[r²SCAN+rVV10] Sn₄CdCs₂ (No. 44): formation enthalpy = -0.2 eV per atom
[r²SCAN] LuNbO₄ (lutetium niobate) (No. 141): formation enthalpy = -3.3 eV per atom